Computed values

BaZnPb2 (I4/mmm), +1.5% uniaxial strain along [110] by GGA-PBEsol => DOS near E_F (about ±0.2 eV) 0.478 states/eV per atom, E(ε) − E(0) 0.827 meV per atom, σ (uniaxial, tension positive) 0.645 GPa
FeNiF6 (R-3) by GGA-PBEsol (remark: doubtful: the cells may be in different spin or electronic states, so their differences needn't come from the stated change) => DOS near E_F (about ±0.2 eV) 0.233 states/eV per atom, degree of spin polarisation around E_F 70.65 %
Zr4FeNi (I422) by GGA-PBEsol => DOS near E_F (about ±0.2 eV) 1.314 states/eV per atom, Voigt–Reuss–Hill shear modulus 24.56 GPa, polycrystalline Young's modulus (Hill) 69.11 GPa, stiffness matrix element C11 173.9 GPa, stiffness matrix element C12 149.7 GPa, stiffness matrix element C13 85.39 GPa
tungsten diphosphide (Cmc21), +6.75% shear strain between [001] and [100] by GGA-PBEsol => DOS near E_F (about ±0.2 eV) 0.180 states/eV per atom, E(ε) − E(0) 33.42 meV per atom, shearing stress 10.76 GPa